DFT results

HSE run on Li4OBr2 (I4/mmm), (100) surface plane, 7.8 Å film finished: mean nearest-neighbour distance = 2.096 Å, z_max − z_min of the slab's atomic positions = 6.187 Å, minimum nearest-neighbour distance = 1.827 Å
HSE run on AgCu2Ga2 (P4/mbm), Zn replacing Cu, 1 in 12 finished: substitution energy = 0.54 eV
HSE run on YScSb2 (R-3m), Hf replacing Y, 1 in 7 finished: electronic density of states near the Fermi level (within about 0.4 eV) = 0.148 states/eV per atom
HSE run on CuAu-ordered CuInS2 (P-4m2), Ti replacing In, 1 in 8 (remark: doubtful: it includes the strain energy of another functional's geometry) finished: substitution energy = -1.56 eV
HSE run on BaRu2BP (I4mm), neutral B monovacancy, 25-atom cell finished: electronic density of states near the Fermi level (within about 0.4 eV) = 0.301 states/eV per atom
r2SCAN+D3(BJ)-ATM run on Ag2CuInS4 (I-4), (100) surface, 11.2 Å film finished: work function φ = 5.52 eV
BEEF-vdW run on WRh2Cu, slab cut parallel to the (100) plane, about 8 Å thick ({110} on the underlying tetragonal axes), with Co for the outermost Cu finished: work function φ = 5.06 eV
HISS run on Sr2SiO4 (Fddd), (010) surface plane, 7.6 Å film finished: electron affinity (EA) = 2.21 eV
HSE03 run on MgRh3In2 (P-3m1), (10-10) surface plane, 11.6 Å film finished: electronic density of states near the Fermi level (within about 0.2 eV) = 0.297 states/eV per atom
LC-ωPBE run on Mg3Zn3S2Te4 (P1), Bi replacing Mg (next to 2 S and 2 Te), 1 in 9 (remark: doubtful) finished: theoretical largest energy gap near the Fermi level = 5.456 eV
rev-vdW-DF2 run on SnGeBi4Se8 (Cm), nanosheet, 2 layers (remark: doubtful: the k-mesh, or the interpolation on it, may be too coarse) finished: work function φ = 5.83 eV
r²SCAN run on CaPdRhGe2 (I-4m2) finished: lattice parameter a = 4.178 Å, c = 10.42 Å
MACE-MPA-0 (machine-learned potential) run on Sc4Rh2CuZn (R-3m) finished: E_f = -0.66 eV per atom
r²SCAN run on Ag4Cu (C2/c), (001) surface, 6.9 Å film finished: work function φ = 4.51 eV
GGA-PBEsol run on NaAgCdSe2 (P3m1) finished: volume per atom = 23.4 Å3/atom
LDA run on Ru6GaGe (P-6m2) finished: E_f = 0.10 eV per atom